Computed values

compound; case; method; remark; result
Si on C's site near the interface of SiO2 on 4H-SiC(11-20); 2.0 Å into the 4H-SiC from interface 1, at a site bonded to 4 Si; r²SCAN; "one site in one model; includes a wider rearrangement of the stack; the same calculation in HSE06 missed its lab check"; "transition level above valence band of 4H-SiC (+2/+1) 0.33 eV; transition level above valence band of 4H-SiC (+1/0) 0.40 eV"
MoOCl₄* dissociation into MoCl₄* and O* on Si-terminated Mo₃Si(110) with 5.2 preadsorbed I atoms per nm²; lateral cell area: 1.35 nm²; harmonic transition-state theory on optB88-vdW//rev-vdW-DF2; "the same calculation in rev-vdW-DF2 missed its lab check on clean surfaces' barriers; the layer rearranges into a higher form than its reference, and a lower one may exist; may be too fast, as any rise to the separated fragments isn't counted"; "log10 of the forward rate constant in s⁻¹ (200 °C) -3.5; log10 of the forward rate constant in s⁻¹ (300 °C) -0.8; log10 of the forward rate constant in s⁻¹ (400 °C) 1.0; log10 of the reaction probability per collision from the gas (300 °C, if the layer doesn't block it) 0.0"
zircon (ZrSiO₄); Sb substituting for Si; r²SCAN; -; "unpaired electrons (charge +1) 0.0; unpaired electrons (charge 0) 1; unpaired electrons (charge -1) 0.0; local moment on the Sb atom (charge 0, in its PAW sphere) 0.25 μB"
clean monoclinic ZrO₂(-111) slab; Si atom (bonded to H and 3 C) of intact adsorbed SiHMe3, adsorption density 0.75 nm⁻²; HSE06 ΔSCF on r2SCAN+rVV10 geometries; "not checked against measurements; at best metastable, as a reacted form is lower"; core-level Si 2p3/2 binding-energy shift (relative to Si bonded to H and 3 C in gaseous SiHMe3) -0.03 eV
added Ni atom in a-GeS₂; total cell charge 0, mean over cells of the lowest-energy site; r²SCAN; "this method missed its lab check; a learned potential made the glass; the guest binds to a flaw of the glass in some cells"; distance from Ni to its nearest atom 2.23 Å
the reactant complex of the gas-phase ligand exchange NiCl2 + SiH2I2 → NiClI + SiH2ClI; triplet; PW6B95-D3(BJ)//ωB97X-D3(BJ); not checked against measurements; enthalpy at 298 K relative to the separated reactants -54.9 kJ/mol
a free-standing (001) film of 6 cation layers cut from monoclinic (P21/c) ZrO2; 2×1 cell, bare, doped with 2 Ga for Zr and 1 O vacancy per 54 Å² cell, dopants in the second cation layer; one-shot HSE06 on r2SCAN+rVV10 orbitals and geometries; "not checked against measurements; the doped film is only metastable; the k-mesh can miss a band edge"; "ionisation energy (face near the dopants) 8.89 eV; ionisation energy (far face) 8.56 eV; electron affinity (face near the dopants) 3.61 eV; electron affinity (far face) 3.27 eV; computed band gap (counting any surface states) 5.3 eV"
Cl substituting for Ti at the coincidence interface of C54 TiSi2(001) with N-terminated wurtzite AlN(000-1); substituting on the most open Ti site, one solute atom per 0.79 nm², matched at 4:9 surface cells, rotated by 0.1°, AlN strained by 2.5% and 1.9%, with a the shortest axis and c the longest; r²SCAN; "not checked against measurements; an idealized interface, with no sites tried inside the AlN; the solute relaxes over 1 Å off that site"; segregation energy from a substitutional site in bulk TiSi2 (negative if bound) -2.67 eV